Calculated properties

Calculations on a selenium-on-fluorine substitution in α-calcium fluoride with DFT (r2SCAN) yield an on-site magnetic moment of Se in the +2 charge state, integrated over the PAW sphere of 0.48 Bohr magnetons and an on-site magnetic moment of Se in the 0 charge state, integrated over the PAW sphere of 0.51 Bohr magnetons.